DFT results

With DFT-r2SCAN, we obtain for RhPd2Pt6 [C2/m] an optical dielectric constant (real part, 633 nm) of -26 and an imaginary part of the dielectric function at 633 nm of 17. Calculations on LaNi2Sn2 [I4/mmm] with DFT-r2SCAN yield an optical dielectric constant (real part, 633 nm) of 2.9 and an imaginary part of the dielectric function at 633 nm of 12. Calculations on Sr3YIn4 [P4/mmm] with DFT-r2SCAN yield an optical dielectric constant (real part, 633 nm) of -6.5 and an imaginary part of the dielectric function at 633 nm of 17. Calculations on Sc2Ni4Zn3 [Cmce] with DFT-r2SCAN yield an optical dielectric constant (real part, 633 nm) of -7.5 and an imaginary part of the dielectric function at 633 nm of 20. With DFT-r2SCAN, we obtain for TiSb2 [Pnma] an optical dielectric constant (real part, 633 nm) of 15 and an imaginary part of the dielectric function at 633 nm of 31. With DFT-r2SCAN, we obtain for Hf2MnCu [P4/mmm] an optical dielectric constant (real part, 633 nm) of 1.1 and an imaginary part of the dielectric function at 633 nm of 14. With DFT-r2SCAN, we obtain for Ta3C [R-3m] an optical dielectric constant (real part, 633 nm) of 1.1 and an imaginary part of the dielectric function at 633 nm of 19. Calculations on ordered NiIn0.5Ga2.5 [Immm] with DFT-r2SCAN yield an optical dielectric constant (real part, 633 nm) of -8.2 and an imaginary part of the dielectric function at 633 nm of 30. With DFT-r2SCAN, we obtain for VPd4Pt4 [I4/mmm] an optical dielectric constant (real part, 633 nm) of -25 and an imaginary part of the dielectric function at 633 nm of 31. Calculations on Ca3Zn4Sn4 [Immm] with DFT-r2SCAN yield an optical dielectric constant (real part, 633 nm) of 8.8 and an imaginary part of the dielectric function at 633 nm of 35. With r2SCAN+rVV10, we obtain for Cu2SiTe4 [P-42m] an optical dielectric constant (real part, 633 nm) of 2.6 and an imaginary part of the dielectric function at 633 nm of 3.6. Calculations on W2Cr [I4/mmm] with DFT-r2SCAN yield an optical dielectric constant (real part, 633 nm) of 1.0 and an imaginary part of the dielectric function at 633 nm of 29. With DFT-r2SCAN, we obtain for Ba2Mg6AgGa [R-3m] an optical dielectric constant (real part, 633 nm) of -8.1 and an imaginary part of the dielectric function at 633 nm of 23. With DFT-r2SCAN, we obtain for Hf2Bi [C2/m] an optical dielectric constant (real part, 633 nm) of 10 and an imaginary part of the dielectric function at 633 nm of 28. Calculations on LaNi2PtB [Imma] with DFT-r2SCAN yield an optical dielectric constant (real part, 633 nm) of -1.7 and an imaginary part of the dielectric function at 633 nm of 21. Calculations on Ca2Ag5Zn4 [Fmmm] with DFT-r2SCAN yield an optical dielectric constant (real part, 633 nm) of -17 and an imaginary part of the dielectric function at 633 nm of 10. Calculations on Sr2Pd3CuSb4 [P-4m2] with DFT-r2SCAN yield an optical dielectric constant (real part, 633 nm) of -4.7 and an imaginary part of the dielectric function at 633 nm of 6.6. Calculations on PdSb4 [P21/c] with r2SCAN+rVV10 yield an optical dielectric constant (real part, 633 nm) of 1.4 and an imaginary part of the dielectric function at 633 nm of 25. Calculations on LaPd10Cu2 [Fmmm] with DFT-r2SCAN yield an optical dielectric constant (real part, 633 nm) of -3.0 and an imaginary part of the dielectric function at 633 nm of 20. With DFT-r2SCAN, we obtain for Ba2Pt4AgZn3 [P-4m2] an optical dielectric constant (real part, 633 nm) of -1.0 and an imaginary part of the dielectric function at 633 nm of 14. With DFT-r2SCAN, we obtain for Rh2Zn5Ga [Pbam] an optical dielectric constant (real part, 633 nm) of -5.3 and an imaginary part of the dielectric function at 633 nm of 8.3. With DFT-r2SCAN, we obtain for ScTi3Ga3 [P63/m] an optical dielectric constant (real part, 633 nm) of 4.7 and an imaginary part of the dielectric function at 633 nm of 23. With DFT-r2SCAN, we obtain for TmTl3 [Pm-3m] an optical dielectric constant (real part, 633 nm) of -22 and an imaginary part of the dielectric function at 633 nm of 16. Calculations on Mn2GaGe [I4mm] with DFT-r2SCAN yield an optical dielectric constant (real part, 633 nm) of 7.2 and an imaginary part of the dielectric function at 633 nm of 26.